Simulation summary

Compound	Method	Remark	Result
monoclinic ScNbO$_4$(010) covered by orthorhombic Sr$_3$GeO(010)	r²SCAN+rVV10	-	work of separation W$_{sep}$ 1.32 J m⁻²; shortest interatomic distance across the interface 1.98 Å; interface dipole -1.08 eV
ML SnSe$_2$ contacted by graphite	r²SCAN+rVV10 with HSE06 band edges	this method failed a lab check: a barrier's change between two contacts, against spectra	Schottky barrier to the conduction band 0.208 eV; Schottky barrier to the valence band 1.23 eV
Al(O) alloy at 750 K	r²SCAN	-	free energy of solute segregation to grain boundaries -0.282 eV; segregation energy at the most favourable site -0.207 eV; change in crystal volume due to one solute atom 9.61 Å^3
cubic Ge(110) covered by orthorhombic CdP$_2$(100)	r²SCAN+rVV10	-	work of separation W$_{sep}$ 1.12 J m⁻²; shortest interatomic distance across the interface 2.42 Å; interface dipole -0.738 eV
BaZrO3/BaZr0.75Sn0.25O3 on BaZr0.5Sn0.5O3(001)	a dielectric-dependent hybrid + SOC	this method failed a lab check: barrier for electrons	conduction-band edge of BaZr$_{0.75}$Sn$_{0.25}$O$_3$ above that of BaZrO$_3$ 0.242 eV
Mo$_3$Hf gate electrode on ZrO$_2$	r²SCAN with HSE06 band edges	a learned potential made the glass; doubtful	Schottky barrier to the valence band 3.99 eV
tetragonal FeF$_2$(101) covered by tetragonal FePt(101)	r²SCAN+rVV10	-	shortest interatomic distance across the interface 2.12 Å; interface dipole 0.433 eV
cubic ZnGa$_2$O$_4$(110) covered by cuprite Cu$_2$O(110)	r²SCAN+rVV10	-	work of separation W$_{sep}$ 1.32 J m⁻²; shortest interatomic distance across the interface 1.82 Å; interface dipole -0.288 eV